DFT results

With r²SCAN+rVV10, we obtain for trigonal In₂Ta₃HSe₆ (P-3c1) a volume of 22.0 Å³/atom.

With r2SCAN, we obtain for RuIr4Pd2Hg2CdGa6 (Pmm2) a volume of 15.5 Å³/atom.

With r2SCAN, we obtain for Heusler Ni₂MnSi a volume of 11.3 Å³/atom.

Calculations on rhombohedral Ir₂Pt₂Cu (R-3m) with r2SCAN yield a volume of 14.2 Å³/atom.